crystal  symmetry  system  theory  remark  surface energy [J m⁻²]
La3BiO6  P21/c  (210) surface  r²SCAN  -  0.60
Bi2Mg2Ca  P-3m1  (0001) facet  r²SCAN  -  0.54
In4SrLi  Immm  (0 1 3) facet  r²SCAN  -  0.66
In5Co2Zr2Sc2  P2/m  (1 0 -1) facet  r²SCAN  -  1.10
Mn2YO6  P-31m  (20-21) facet  r²SCAN  -  0.74
SnZnY  P63/mmc  (10-12) facet  r2SCAN+rVV10  -  1.44
CaBiO3  P21/c  (010) surface  r2SCAN+rVV10  -  0.96
FeLaBaO4  I4mm  (0 0 1) facet  r²SCAN  may be polar  0.95
Zr2PtSi2  C2/m  (20-1) surface  r²SCAN  -  1.88
MgBe2Te3  Cmc21  (110) surface  r2SCAN+rVV10  -  0.46
Zn2Cu6Ge  P-1  (1 -1 1) facet  r²SCAN  -  1.08
Cs2Te2  Pbam  (1 1 0) facet  r²SCAN  -  0.19
ZnHf2N  P63/mmc  (0001) facet  r²SCAN  -  1.88
Ti6Zn3Li3O16  P21  (0 1 0) facet  r²SCAN  may be polar  1.05
Cs2CdSnTe4  I-4  (101) surface  r²SCAN  -  0.20
Mn5Al  Cmmm  (130) surface  r²SCAN  -  1.91
Cu2InGaS4  I-42m  (001) surface  r²SCAN  -  0.40
NaPt3Ga2  P6/mmm  (11-21) surface  r²SCAN  -  1.21
GeSbTe3  R3m  (01-18) surface  r2SCAN+rVV10  -  0.34
PbNbO3  Imma  (112) surface  r²SCAN  -  0.59
Hf3O  R-3c  (20-25) facet  r²SCAN  -  2.30
Cd2MgTe3  Imm2  (3 1 2) facet  r2SCAN+rVV10  -  0.41
Al3FeHo2  R-3m  (01-12) facet  r2SCAN+rVV10  -  1.68
RhMgP  P-62m  (10-11) facet  r²SCAN  -  1.29
Ga2ZnS4  P-42m  (1 0 1) facet  r²SCAN  may be polar  0.75
Rb2HgAsBr6  Fm-3m  (211) surface  r²SCAN  -  0.06
In2Ir2Ac  I4/mmm  (1 1 2) facet  r2SCAN+rVV10  -  1.24
OsNiLa2O6  R-3  (10-14) facet  r²SCAN  -  1.19
ZnMg2SeS2  Cmc21  (1 0 0) facet  r²SCAN  -  0.49
W2Zn2SrBa3O12  R3m  (11-20) facet  r²SCAN  -  1.01
Sc2OI3  C2/m  (2 0 -3) facet  r2SCAN+rVV10  -  0.15
V3C  P6322  (11-21) surface  r²SCAN  -  2.84